Calculated properties

- Mn2Ga2Ge (P-3m1), (10-10) surface, 10.6 Å film: r2SCAN electronic density of states near the Fermi level (within about 0.2 eV) 0.475 states/eV per atom, spin polarisation of the electronic states near the Fermi level -23.44 %, highest spin moment of any atom 3.935 μB